Within r²SCAN+rVV10, GeHg3I2 [Cmce] is found to have a static relative permittivity of 12.2.